Computed values

1. NbPd3 (Pmmn, No. 59): BEEF-vdW density of electronic states g(E) within roughly 0.4 eV on either side of the Fermi level 0.639 states/eV per atom